{"compound": "manganese at the commensurate interface between Cu(111) and the Ta-terminated (0001) surface of trigonal Ta₂N", "system": "one solute atom per 0.72 nm², matched at 13:9 surface cells, rotated by 13.9°, Ta2N strained by -1.2% and -1.2%", "method": "PBEsol", "remark": "not checked against measurements; an idealized interface, with no sites tried inside the Ta2N", "solute binding energy at the most stable site relative to a substitutional site in bulk Cu, negative if bound [eV]": -0.07}